Simulation summary

compound  space group  system  method  remark  result  expt.
CuCa₂O₂Cl  R3̄m  -  r2SCAN meta-GGA  -  formation enthalpy -2.44 eV/atom  -
SnZn₃  R3̄m  -  PET-OMat-S (machine-learned potential)  -  volume 19.3 Å3/atom  -
SnPb₂MgSe₄  C2/m  -  DFT-LDA  -  volume 25.1 Å3/atom  -
Ba2InO3Cl  P4/nmm  -  r2SCAN+D3(BJ)  -  formation enthalpy -2.65 eV/atom  -
Co₂Si  Fm3̄m  +2% biaxial strain in the (001) plane, other dimensions held  DFT-LDA  -  calculated band gap 0.00 eV  unstrained Co2Si (Pnma): band gap = 0 eV (metallic, no gap)
ZnPtHfMg  F4̄3m  -0.75% biaxial strain in the (001) plane  HSE06 hybrid DFT  -  calculated band gap 0.00 eV  -
Ga₆N₅As  P31m  -  SevenNet-0+D3(BJ) (machine-learned potential)  without LO-TO splitting  highest-frequency Γ mode without LO–TO splitting 488 cm⁻¹  -
Ir₂Ru  P3̄m1  -  DFT (PBEsol)  -  ρph(300 K) in the ab plane 5.954 micro-ohm cm; phonon resistivity ρph parallel to c at T = 300 K 7.907 micro-ohm cm; electron-phonon mass enhancement parameter λ 0.493; electron mean free path λ (300 K) 6.965 nm  -